{"compound": "Ga5Al2As7", "space_group": "Imm2, orthorhombic", "system": "substitutional germanium on the gallium site (Ge_Ga) (site 3 of 3), 1 of 10 replaced", "method": "r2SCAN+rVV10", "calculated maximum gap around the Fermi energy [eV]": 0.859, "calculated energy gap between occupied and unoccupied states [eV]": 0.000}